According to r2SCAN+U, Cs2Cu3CrF12 (R-3m) has a VBM offset between the two spin channels of 0.12 eV and an opposite-spin conduction band edge above the CBM of 1.65 eV.
According to r2SCAN+U, V4O3F9 (P1) has a VBM offset between the two spin channels of 2.55 eV and an opposite-spin conduction band edge above the CBM of 1.05 eV.
At the r2SCAN+U level, Ba2ScMoO6 (P4_2/mnm) shows a VBM offset between the two spin channels of 1.54 eV and an opposite-spin conduction band edge above the CBM of 0.53 eV.
According to r2SCAN+U, CuMg30TiO32 (P4/mmm) has a VBM offset between the two spin channels of 0.01 eV and an opposite-spin conduction band edge above the CBM of 0.60 eV.
According to r2SCAN, SrSc(PO4)2 (C2/m) has a VBM offset between the two spin channels of 0.04 eV and an opposite-spin conduction band edge above the CBM of 4.05 eV.
According to r2SCAN+rVV10, C16H14CuN8 (P2_1/c) has a VBM offset between the two spin channels of 0.15 eV and an opposite-spin conduction band edge above the CBM of 0.76 eV.
According to r2SCAN+U+rVV10, RbCoIrCl6 (C2) has a VBM offset between the two spin channels of 0.02 eV and an opposite-spin conduction band edge above the CBM of 0.30 eV.
At the r2SCAN+U+rVV10 level, MgMnI4 (R-3m) shows a VBM offset between the two spin channels of 0.43 eV and an opposite-spin conduction band edge above the CBM of 0.40 eV.
At the r2SCAN+U level, Ca3Cr2O8 (C2) shows a VBM offset between the two spin channels of 2.12 eV and an opposite-spin conduction band edge above the CBM of 0.92 eV.
According to r2SCAN+U, CsYPuBr6 (P-31c) has a VBM offset between the two spin channels of 4.19 eV and an opposite-spin conduction band edge above the CBM of 0.12 eV.
According to r2SCAN+U, Cr2ReO6 (P42/mnm) has a VBM offset between the two spin channels of 1.49 eV and an opposite-spin conduction band edge above the CBM of 0.61 eV.
According to r2SCAN+rVV10, HgPuH2Cl8 (P-1) has a VBM offset between the two spin channels of 0.30 eV and an opposite-spin conduction band edge above the CBM of 1.05 eV.
According to r2SCAN+rVV10, Rb2La2PaSe6 (C2/m) has a VBM offset between the two spin channels of 1.81 eV and an opposite-spin conduction band edge above the CBM of 0.12 eV.
According to r2SCAN+rVV10, Rb3ScCr2Se6 (C2/m) has a VBM offset between the two spin channels of 0.10 eV and an opposite-spin conduction band edge above the CBM of 0.40 eV.
At the r2SCAN+U level, CoFeAlO4 (P4_122) shows a VBM offset between the two spin channels of 0.65 eV and an opposite-spin conduction band edge above the CBM of 1.69 eV.
According to r2SCAN+U, Ti7Cl16 (P2_1/c) has a VBM offset between the two spin channels of 0.25 eV and an opposite-spin conduction band edge above the CBM of 1.23 eV.
According to r2SCAN+U, Eu3FeO6 (Cmc2_1) has a VBM offset between the two spin channels of 0.60 eV and an opposite-spin conduction band edge above the CBM of 3.67 eV.
According to r2SCAN+U, BaFeMo2O8 (C2/m) has a VBM offset between the two spin channels of 1.51 eV and an opposite-spin conduction band edge above the CBM of 0.37 eV.
According to r2SCAN, La3EuO4Cl4 (Pmm2) has a VBM offset between the two spin channels of 0.34 eV and an opposite-spin conduction band edge above the CBM of 3.76 eV.
According to r2SCAN+U, Cs2CeInBr6 (Pmmn) has a VBM offset between the two spin channels of 0.24 eV and an opposite-spin conduction band edge above the CBM of 0.87 eV.
At the r2SCAN+rVV10 level, Na3Ba2EuBiSb2 (Amm2) shows a VBM offset between the two spin channels of 0.84 eV and an opposite-spin conduction band edge above the CBM of 0.17 eV.
According to r2SCAN+U, CuNi2Mn3(PO4)6 (P1) has a VBM offset between the two spin channels of 0.43 eV and an opposite-spin conduction band edge above the CBM of 0.93 eV.
According to r2SCAN, Eu5(PO4)3Cl (P6_3/m) has a VBM offset between the two spin channels of 4.84 eV and an opposite-spin conduction band edge above the CBM of 0.45 eV.
At the r2SCAN level, AgZn3F8 (Cm) shows a VBM offset between the two spin channels of 0.02 eV and an opposite-spin conduction band edge above the CBM of 3.40 eV.